Simulation summary

A two-dimensional crystal of matlockite-type PbFI (2 monolayers) was studied in HSEsol, where its ionization potential equals 7.03 eV.

Within rev-vdW-DF2, a two-dimensional crystal of NbTeSeI2 (C2/m, #12) (2 monolayers) is found to have an ionization potential of 4.93 eV.

Within LDA, the (11-20) surface of RbZnP (P63/mmc, #194) (10.1 Å thick layer) is found to have an ionization potential of 3.62 eV.

The (100) surface of gadolinium ditelluride (P4/nmm, #129) (8.8 Å thick layer) was studied in HISS, where its ionization potential equals 5.46 eV.

The (100) surface of ErAgTe2 (P-421m, #113) (3.5 Å thick layer) was studied in HSE06, where its ionization potential equals 5.38 eV.

A two-dimensional crystal of In2Sb4Te9 (Cm, #8) (1 monolayer) was studied in HSE06+D3 (remark: doubtful), where its ionization potential equals 5.37 eV.

A sheet of CuC2NH2Br (P-1) (2 layers) was studied in HSE06+D3, where its ionization potential equals 5.34 eV.

The (11-20) surface of SrPtO3 (R-3, #148) (5.5 Å thick layer) was studied in HSE06, where its ionization potential equals 5.18 eV.

Within HSEsol, the (010) surface of BeCd2SeTe2 (Imm2, #44) (8.5 Å thick layer) is found to have an ionization potential of 5.54 eV.

The (11-20) surface of Ba2CdZnO2S2 (P3m1, #156) (8.2 Å thick layer) was studied in PBEsol+D3(BJ), where its ionization potential equals 4.06 eV.

Within HSE06, the (010) surface of wolframite-type scandium niobate (17.0 Å thick layer) is found to have an ionization potential of 8.02 eV.

The (11-20) surface of Rb4SeTe (R-3m, #166) (11.6 Å thick layer) was studied in LDA, where its ionization potential equals 3.53 eV.

The (11-20) surface of Sn2Ge3SeTe4 (R3m, #160) (8.5 Å thick layer) was studied in rev-vdW-DF2, where its ionization potential equals 4.85 eV.

Within HSE06, the (010) surface of ScInN2 (Pmc21, #26) (18.3 Å thick layer) is found to have an ionization potential of 5.71 eV.

Within PBEsol+D3(BJ), a sheet of Mg2SeI2 (P-3m1) (2 layers) is found to have an ionization potential of 6.23 eV.

Within PBEsol, the (010) surface of Ge3SSeTe (Cm) (5.9 Å film) is found to have an ionization potential of 4.78 eV.

Within HSE06, a neutral Sn vacancy (next to 3 S and 3 Se) in a sheet of Sn2PtS4Se2 (27-atom cell) (remark: doubtful) is found to have an ionization potential of 6.52 eV.

A sheet of In2Ga2Se3Te (Pm) (2 layers) was studied in vdW-DF2, where its ionization potential equals 5.68 eV.

The (100) surface of LaZnPO (P4/nmm) (6.0 Å film) was studied in N12-SX, where its ionization potential equals 3.96 eV.

Within rVV10, a sheet of AlAsSiS (P3m1) (1 layer) (remark: doubtful) is found to have an ionization potential of 5.76 eV.

Within rev-vdW-DF2, the (100) surface of aluminum sulfide (C2/m, #12) (14.9 Å thick layer) is found to have an ionization potential of 6.32 eV.

Within MS1, the (100) surface of MgPb2S3 (Immm, #71) (7.9 Å thick layer) is found to have an ionization potential of 4.75 eV.

Pb substituting for As in a sheet of AsP3 (1 in 12) was studied in r2SCAN (remark: doubtful), where its ionization potential equals 5.49 eV.

Within LDA, a two-dimensional crystal of cadmium chloride (R-3m, #166) (3 monolayers) is found to have an ionization potential of 8.10 eV.

The (001) surface of KTiPSe5 (C2/m) (13.1 Å film) was studied in r2SCAN, where its ionization potential equals 5.78 eV.

Within SCAN+rVV10, the (010) surface of InGa2P2Sb (Cm, #8) (6.2 Å thick layer) is found to have an ionization potential of 5.31 eV.

The (110) surface of Ba2Ti3Se8 (C2/m) (13.2 Å film) was studied in PBEsol, where its ionization potential equals 4.48 eV.

Within LDA, the (010) surface of Ga2AlP2Sb (Cm, #8) (8.0 Å thick layer) is found to have an ionization potential of 5.24 eV.

A sheet of SnTeS4 (Pmn21) (3 layers) was studied in TASK, where its ionization potential equals 6.09 eV.

Within HSE06, the (100) surface of Sr2Cu2CoO2S2 (I4/mmm, #139) (5.7 Å thick layer) (remark: doubtful) is found to have an ionization potential of 3.94 eV.

Within r2SCAN, the (100) surface of InAl2As3 (Cmc21, #36) (12.3 Å thick layer) is found to have an ionization potential of 5.63 eV.

The (11-20) surface of Cs4BeP2 (R-3m, #166) (14.9 Å thick layer) was studied in PBEsol+D3(BJ), where its ionization potential equals 2.24 eV.